Computed values

## Sc2Rh4Ir2B (space group I4/mmm), iridium-193 Mössbauer spectra
r2SCAN results
QS(Ir): -2.47 mm/s
Ir-site Vzz: -16.0 ×10²¹ V/m²
EFG asymmetry (Ir): 0.00

## Y3IrC4 (space group C2/m), 193Ir Mössbauer spectrum
r2SCAN results
QS(Ir): -7.65 mm/s
Ir-site Vzz: -49.2 ×10²¹ V/m²
EFG asymmetry (Ir): 0.23

## Na2CuIrF7 (space group Imma), iridium-193 Mössbauer spectra
r2SCAN results
QS(Ir): -1.12 mm/s
Ir-site Vzz: -6.97 ×10²¹ V/m²
EFG asymmetry (Ir): 0.52

## Mn2AuC (space group R-3m), gold-197 Mössbauer spectra
r2SCAN results
QS(Au): -1.50 mm/s
Au-site Vzz: -14.1 ×10²¹ V/m²
EFG asymmetry (Au): 0.00

## AgAu (space group Pmma), gold-197 Mössbauer spectra
r2SCAN results
QS(Au): -0.54 mm/s
Au-site Vzz: -5.00 ×10²¹ V/m²
EFG asymmetry (Au): 0.25

## Sr2FeIrO6 (space group P21/c), 193Ir Mössbauer spectrum
r2SCAN results
QS(Ir): 0.06 mm/s

## AuGaCr4S8 (space group F-43m), 197Au Mössbauer spectrum
r2SCAN results
QS(Au): 0.09 mm/s
Au-site Vzz: 0.85 ×10²¹ V/m²
EFG asymmetry (Au): 0.00

## Cu4AuSi (space group Imma), gold-197 Mössbauer spectra
r2SCAN results
QS(Au): -0.86 mm/s
Au-site Vzz: -8.12 ×10²¹ V/m²
EFG asymmetry (Au): 0.14

## Mg2AuGe (space group Pmmn), gold-197 Mössbauer spectra
r2SCAN results
QS(Au): 0.09 mm/s
Au-site Vzz: 0.84 ×10²¹ V/m²
EFG asymmetry (Au): 0.07

## ScPd2Au (space group P4/mmm), gold-197 Mössbauer spectra
r2SCAN results
QS(Au): -1.30 mm/s
Au-site Vzz: -12.3 ×10²¹ V/m²
EFG asymmetry (Au): 0.00

## Y3IrB7 (space group Cmcm), iridium-193 Mössbauer spectra
r2SCAN results
QS(Ir): 0.49 mm/s
Ir-site Vzz: 2.91 ×10²¹ V/m²
EFG asymmetry (Ir): 0.80

## Zr5Au3 (space group P63/mcm), 197Au Mössbauer spectrum
r2SCAN results
QS(Au): 2.31 mm/s
Au-site Vzz: 21.5 ×10²¹ V/m²
EFG asymmetry (Au): 0.28

## Ra3IrO6 (space group C2/m), iridium-193 Mössbauer spectra
r2SCAN results
QS(Ir): -0.33 mm/s
Ir-site Vzz: -2.10 ×10²¹ V/m²
EFG asymmetry (Ir): 0.19

## CaIr2Zn4 (space group I4/mmm), iridium-193 Mössbauer spectra
r2SCAN results
QS(Ir): -4.98 mm/s
Ir-site Vzz: -32.3 ×10²¹ V/m²
EFG asymmetry (Ir): 0.00

## Ba6PdPtAu (space group P-31c), 197Au Mössbauer spectrum
r2SCAN results
QS(Au): -0.14 mm/s
Au-site Vzz: -1.29 ×10²¹ V/m²
EFG asymmetry (Au): 0.00

## Sc2IrPt3Sn4 (space group P-4m2), 193Ir Mössbauer spectrum
r2SCAN results
QS(Ir): -1.95 mm/s
Ir-site Vzz: -12.6 ×10²¹ V/m²
EFG asymmetry (Ir): 0.00

## HfRhIrPt (space group Pmmm), iridium-193 Mössbauer spectra
r2SCAN results
QS(Ir): -1.03 mm/s
Ir-site Vzz: -6.69 ×10²¹ V/m²
EFG asymmetry (Ir): 0.07

## IrZnGe (space group P4/nmm), iridium-193 Mössbauer spectra
r2SCAN results
QS(Ir): 0.42 mm/s
Ir-site Vzz: 2.74 ×10²¹ V/m²
EFG asymmetry (Ir): 0.00

## Ca8Ir2Ga (space group C2/m), iridium-193 Mössbauer spectra
r2SCAN results
QS(Ir): -0.54 mm/s
Ir-site Vzz: -3.20 ×10²¹ V/m²
EFG asymmetry (Ir): 0.75

## IrCu4Zn5 (space group P4/mmm), 193Ir Mössbauer spectrum
r2SCAN results
QS(Ir): 1.35 mm/s
Ir-site Vzz: 8.75 ×10²¹ V/m²
EFG asymmetry (Ir): 0.00

## Sr5IrAg (space group C2/c), 193Ir Mössbauer spectrum
r2SCAN results
QS(Ir): -0.67 mm/s
Ir-site Vzz: -3.82 ×10²¹ V/m²
EFG asymmetry (Ir): 0.96

## Ir2MoGa (space group P4/mmm), iridium-193 Mössbauer spectra
r2SCAN results
QS(Ir): 1.96 mm/s
Ir-site Vzz: 12.7 ×10²¹ V/m²
EFG asymmetry (Ir): 0.00

## ScIr2Ga4 (space group R-3m), iridium-193 Mössbauer spectra
r2SCAN results
QS(Ir): 1.60 mm/s
Ir-site Vzz: 10.3 ×10²¹ V/m²
EFG asymmetry (Ir): 0.00

## Zr3NiIr2Ga3 (space group P-62m), iridium-193 Mössbauer spectra
r2SCAN results
QS(Ir): 6.67 mm/s
Ir-site Vzz: 43.2 ×10²¹ V/m²
EFG asymmetry (Ir): 0.00

## HfPd6Au2 (space group P42/mnm), gold-197 Mössbauer spectra
r2SCAN results
QS(Au): -1.11 mm/s
Au-site Vzz: -10.4 ×10²¹ V/m²
EFG asymmetry (Au): 0.01

## BaY2AgAu2In3 (space group Amm2), gold-197 Mössbauer spectra
r2SCAN results
QS(Au): 2.61 mm/s
Au-site Vzz: 24.3 ×10²¹ V/m²
EFG asymmetry (Au): 0.28

## KAu(SeO4)2 (space group C2/m), 197Au Mössbauer spectrum
r2SCAN results
QS(Au): -0.58 mm/s
Au-site Vzz: -5.31 ×10²¹ V/m²
EFG asymmetry (Au): 0.42

## AuScSnS3 (space group Pnma), gold-197 Mössbauer spectra
r2SCAN results
QS(Au): -4.94 mm/s
Au-site Vzz: -46.6 ×10²¹ V/m²
EFG asymmetry (Au): 0.00

## BaIr2As2 (space group C2/c), iridium-193 Mössbauer spectra
r2SCAN results
QS(Ir): 2.45 mm/s
Ir-site Vzz: 14.0 ×10²¹ V/m²
EFG asymmetry (Ir): 0.94

## Mg3AgAu2 (space group P4/mmm), 197Au Mössbauer spectrum
r2SCAN results
QS(Au): -0.21 mm/s
Au-site Vzz: -1.99 ×10²¹ V/m²
EFG asymmetry (Au): 0.00

## Ba4InIrO8 (space group Cmmm), 193Ir Mössbauer spectrum
r2SCAN results
QS(Ir): 3.91 mm/s
Ir-site Vzz: 25.4 ×10²¹ V/m²
EFG asymmetry (Ir): 0.01

## TiPtCuAu (space group I-4m2), gold-197 Mössbauer spectra
r2SCAN results
QS(Au): -0.27 mm/s
Au-site Vzz: -2.58 ×10²¹ V/m²
EFG asymmetry (Au): 0.00